Computed values

Task: estimate the r²SCAN+U result for Zn2VO(PO4)2 [I4cm].
Answer: maximum phonon frequency 1291 cm⁻¹, highest long-wavelength LO phonon frequency ωLO 1286 cm⁻¹, average phonon frequency 466 cm⁻¹, first-moment Debye temperature 894 K, largest phonon DOS gap 247 cm⁻¹ and energy of zero-point lattice vibrations 86.6 meV per atom

Task: estimate the r²SCAN result for La3BiO7 [Cmcm].
Answer: maximum phonon frequency 680 cm⁻¹, average phonon frequency 276 cm⁻¹, first-moment Debye temperature 529 K, largest phonon DOS gap 0 cm⁻¹, energy of zero-point lattice vibrations 51.2 meV per atom and mass-specific isochoric heat capacity at 298 K 0.312 J/g·K

Q: What does r²SCAN give for TiRu3O8 [Immm] (remark: may be too low, without LO-TO splitting)?
A: The maximum phonon frequency is 736 cm⁻¹.

Task: estimate the r²SCAN result for PrBi2O4Cl [P4/mmm].
Answer: maximum phonon frequency 558 cm⁻¹, highest long-wavelength LO phonon frequency ωLO 527 cm⁻¹, average phonon frequency 249 cm⁻¹, first-moment Debye temperature 478 K, largest phonon DOS gap 0 cm⁻¹ and energy of zero-point lattice vibrations 46.3 meV per atom

Task: estimate the r²SCAN result for Ti3Zn3C [Fd-3m].
Answer: maximum phonon frequency 585 cm⁻¹, average phonon frequency 246 cm⁻¹, first-moment Debye temperature 472 K, largest phonon DOS gap 208 cm⁻¹, energy of zero-point lattice vibrations 45.8 meV per atom and mass-specific isochoric heat capacity at 298 K 0.434 J/g·K

Q: What does r²SCAN+U give for ZnNiMnF6 [P-31c]?
A: The maximum phonon frequency is 494 cm⁻¹, the highest long-wavelength LO phonon frequency ωLO is 493 cm⁻¹, the average phonon frequency is 264 cm⁻¹, the first-moment Debye temperature is 506 K, the largest phonon DOS gap is 14 cm⁻¹ and the energy of zero-point lattice vibrations is 49.1 meV per atom.

Q: What does r²SCAN give for potassium trifluoroargentate(II) [Pnma] (remark: may be too low, without LO-TO splitting)?
A: The maximum phonon frequency is 457 cm⁻¹.

Task: estimate the r²SCAN result for Sm3BeCrS7 [P6_3].
Answer: maximum phonon frequency 550 cm⁻¹, highest long-wavelength LO phonon frequency ωLO 540 cm⁻¹, average phonon frequency 227 cm⁻¹, first-moment Debye temperature 435 K, largest phonon DOS gap 144 cm⁻¹ and energy of zero-point lattice vibrations 42.2 meV per atom

Task: estimate the r²SCAN+U result for FeB2O4 [P-1].
Answer: maximum phonon frequency 1224 cm⁻¹, highest long-wavelength LO phonon frequency ωLO 1220 cm⁻¹, average phonon frequency 598 cm⁻¹, first-moment Debye temperature 1146 K, largest phonon DOS gap 0 cm⁻¹ and energy of zero-point lattice vibrations 111.1 meV per atom

Task: estimate the r²SCAN result for CuU3O10 [P-1].
Answer: maximum phonon frequency 913 cm⁻¹, highest long-wavelength LO phonon frequency ωLO 913 cm⁻¹, average phonon frequency 317 cm⁻¹, first-moment Debye temperature 608 K, largest phonon DOS gap 22 cm⁻¹ and energy of zero-point lattice vibrations 58.9 meV per atom

Q: What does r²SCAN give for Mg3CrN4 [Pmn2_1]?
A: The maximum phonon frequency is 905 cm⁻¹, the highest long-wavelength LO phonon frequency ωLO is 905 cm⁻¹, the average phonon frequency is 442 cm⁻¹, the first-moment Debye temperature is 847 K, the largest phonon DOS gap is 95 cm⁻¹ and the energy of zero-point lattice vibrations is 82.1 meV per atom.

Task: estimate the r²SCAN+U result for GaAlCr2O6 [R3].
Answer: maximum phonon frequency 736 cm⁻¹, highest long-wavelength LO phonon frequency ωLO 734 cm⁻¹, average phonon frequency 435 cm⁻¹, first-moment Debye temperature 834 K, largest phonon DOS gap 0 cm⁻¹ and energy of zero-point lattice vibrations 80.9 meV per atom

Task: estimate the r²SCAN+rVV10 result for CuAu-ordered InGaSb2 [P-4m2] (remark: may be too low, without LO-TO splitting).
Answer: maximum phonon frequency 216 cm⁻¹

Task: estimate the r²SCAN result for niobium arsenide [I4_1md] (remark: may be too low, without LO-TO splitting).
Answer: maximum phonon frequency 292 cm⁻¹

Task: estimate the r²SCAN result for CuMg2V2O8 [P2_1/c].
Answer: maximum phonon frequency 963 cm⁻¹, highest long-wavelength LO phonon frequency ωLO 963 cm⁻¹, average phonon frequency 404 cm⁻¹, first-moment Debye temperature 776 K, largest phonon DOS gap 113 cm⁻¹ and energy of zero-point lattice vibrations 75.2 meV per atom

Task: estimate the r²SCAN result for SrPt5 [P6/mmm].
Answer: maximum phonon frequency 230 cm⁻¹, average phonon frequency 116 cm⁻¹, first-moment Debye temperature 223 K, largest phonon DOS gap 0 cm⁻¹, energy of zero-point lattice vibrations 21.6 meV per atom and mass-specific isochoric heat capacity at 298 K 0.137 J/g·K